Computed values

PBE0 run on tetragonal CaSiN₂ (No. 122) finished: PBE0 band gap = 6.15 eV; vs measured: CaSiN2 (orthorhombic, Pbca): optical gap = 4.16 eV (approximate value, diffuse reflection spectrum)
r²SCAN run on tetragonal Ni₃Pd₅ (No. 123) finished: density = 10.92 g/cm³, decomposition energy ΔE_d (compound minus competing phases) = 37 meV per atom, cohesive energy per atom = 4.29 eV/atom, total density of states (TDOS) at E_F = 0.95 per eV per atom
r²SCAN run on tetragonal LiMn₂AsS (No. 99) finished: density = 3.72 g/cm³, cohesive energy per atom = 3.61 eV/atom
r²SCAN+U run on monoclinic Li₂CoTcO₄ (No. 5) finished: magnetization M = 0.38 μB per atom
r²SCAN run on orthorhombic Lu₆Cu₂Sn (No. 71) finished: ΔH_f = -0.32 eV/atom
GGA-PBE run on La3Y4Pd3 (P63mc) finished: atomic volume = 28.9 Å3/atom
r²SCAN+U run on rhombohedral Ca₂CoFeO₆ (No. 148) finished: computed smallest direct band-gap energy E_g,dir = 0.60 eV
r²SCAN+rVV10 run on triclinic Na₃Ni₁₁Co₃O₂₈ (No. 1), spin-restricted finished: incompressibility = 68 GPa
the calculation of magnetocrystalline anisotropy (cubic symmetry alone, to second order) run on CsCl-type HfCo finished: MAE per unit volume K in r2SCAN with self-consistent spin-orbit coupling = 0.00 MJ/m³, MCA energy per magnetic atom calculated self-consistently with r²SCAN = 0.000 meV, magnetocrystalline anisotropy field from self-consistent r2SCAN calculations = 0.0 T, upper bound on (BH)_max from self-consistent r2SCAN = 0 kJ/m³, dimensionless magnetic hardness calculated self-consistently with r²SCAN = 0.00
r²SCAN run on tetragonal GdNi₂Si₂ (No. 139) finished: incompressibility = 143 GPa
r²SCAN run on Ti6N (C2/m) finished: density = 4.64 g/cm³, cohesive energy per atom = 5.25 eV/atom, total density of states (TDOS) at E_F = 0.881 per eV per atom
r²SCAN run on trigonal NaSrBiF₆ (No. 143) finished: magnetization M = 0.00 μB per atom